First-principles data

CdHgZn2S4 in Cm, -1.5% uniaxial strain along [010] / DFT-HSE06 / calculated E_gap: 2.0 eV